Computed values

missing oxygen atom in amorphous In-Ga-Zn oxide with In, Ga and Zn in the atomic ratio 10:1:1, sample #4, 177 atoms; HISS + transition-state theory with r²SCAN prefactors (remark: a learned potential made the glass; not checked against measurements; a lower path may be missing); lg(D / cm² s⁻¹) at 100 °C for q = +2: -19.8; lg(D / cm² s⁻¹) at 200 °C for q = +2: -16.0; lg(D / cm² s⁻¹) at 300 °C for q = +2: -13.6; lg(D / cm² s⁻¹) at 400 °C for q = +2: -11.8
O-site vacancy in a low-density amorphous InGaZnO4 model (4.75 g/cm³), sample #6, 168 atoms; HSE06 (relaxed in HSE06) + transition-state theory with r²SCAN prefactors (remark: a learned potential made the glass; not checked against measurements); log10 of the defect diffusion coefficient in cm²/s at 100 °C, with the Fermi level at the CBM and trapping at charge 0: -29.7; log10 of the defect diffusion coefficient in cm²/s at 200 °C, with the Fermi level at the CBM and trapping at charge 0: -23.4; log10 of the defect diffusion coefficient in cm²/s at 300 °C, with the Fermi level at the CBM and trapping at charge 0: -19.3; log10 of the defect diffusion coefficient in cm²/s at 400 °C, with the Fermi level at the CBM and trapping at charge 0: -16.4
missing oxygen atom in amorphous In-Ga-Zn oxide with In, Ga and Zn in the atomic ratio 3:1:1, sample #5, 168 atoms; HSE06 (relaxed in HSE06) + transition-state theory with r²SCAN prefactors (remark: a learned potential made the glass; not checked against measurements; corrected for the glass's own relaxation); lg(D / cm² s⁻¹) at 100 °C for q = +2: -13.8; lg(D / cm² s⁻¹) at 200 °C for q = +2: -11.4; lg(D / cm² s⁻¹) at 300 °C for q = +2: -9.9; lg(D / cm² s⁻¹) at 400 °C for q = +2: -8.8
V_O defect in amorphous Ga-Zn oxide, Ga/Zn = 2/1, sample #8, 168 atoms; HISS + transition-state theory with r²SCAN prefactors (remark: a learned potential made the glass; not checked against measurements; corrected for the glass's own relaxation); log10 of the defect diffusion coefficient in cm²/s at 100 °C, with the Fermi level at the CBM and trapping at charge 0: -46.5; log10 of the defect diffusion coefficient in cm²/s at 200 °C, with the Fermi level at the CBM and trapping at charge 0: -36.8; log10 of the defect diffusion coefficient in cm²/s at 300 °C, with the Fermi level at the CBM and trapping at charge 0: -30.5; log10 of the defect diffusion coefficient in cm²/s at 400 °C, with the Fermi level at the CBM and trapping at charge 0: -26.1
hydrogen interstitial in a-Ga2O3, sample #4, 180 atoms; HISS + transition-state theory with r²SCAN prefactors (remark: a learned potential made the glass; the activation energy is too high, to judge by measurements); log10 of the defect diffusion coefficient in cm²/s at 100 °C, with the Fermi level at the CBM and trapping at charge -1: -31.1; log10 of the defect diffusion coefficient in cm²/s at 200 °C, with the Fermi level at the CBM and trapping at charge -1: -24.8; log10 of the defect diffusion coefficient in cm²/s at 300 °C, with the Fermi level at the CBM and trapping at charge -1: -20.7; log10 of the defect diffusion coefficient in cm²/s at 400 °C, with the Fermi level at the CBM and trapping at charge -1: -17.7
V_O defect in amorphous In-Ga oxide, In/Ga = 2/1, sample #5, 180 atoms; HSE06 + transition-state theory with r²SCAN prefactors (remark: a learned potential made the glass; not checked against measurements; corrected for the glass's own relaxation); lg(D / cm² s⁻¹) at 100 °C for q = +2: -16.9; lg(D / cm² s⁻¹) at 200 °C for q = +2: -13.8; lg(D / cm² s⁻¹) at 300 °C for q = +2: -11.7; lg(D / cm² s⁻¹) at 400 °C for q = +2: -10.3
an O vacancy in amorphous In-Ga oxide (In:Ga = 1:1), 180-atom sample no. 7; DD-PBE0 + transition-state theory with r²SCAN prefactors (remark: a learned potential made the glass; not checked against measurements; corrected for the glass's own relaxation); log10 of the defect diffusion coefficient in cm²/s at 100 °C, with the Fermi level at the CBM and trapping at charge 0: -25.8; log10 of the defect diffusion coefficient in cm²/s at 200 °C, with the Fermi level at the CBM and trapping at charge 0: -20.6; log10 of the defect diffusion coefficient in cm²/s at 300 °C, with the Fermi level at the CBM and trapping at charge 0: -17.2; log10 of the defect diffusion coefficient in cm²/s at 400 °C, with the Fermi level at the CBM and trapping at charge 0: -14.9
interstitial H in amorphous Ga-Zn-O with an Ga/Zn atomic ratio of 1/1, sample #6, 162 atoms; HSE06 + transition-state theory with r²SCAN prefactors (remark: a learned potential made the glass; the activation energy is too high, to judge by measurements); log10 of the defect diffusion coefficient in cm²/s at 100 °C, with the Fermi level at the CBM and trapping at charge -1: -17.8; log10 of the defect diffusion coefficient in cm²/s at 200 °C, with the Fermi level at the CBM and trapping at charge -1: -14.5; log10 of the defect diffusion coefficient in cm²/s at 300 °C, with the Fermi level at the CBM and trapping at charge -1: -12.3; log10 of the defect diffusion coefficient in cm²/s at 400 °C, with the Fermi level at the CBM and trapping at charge -1: -10.8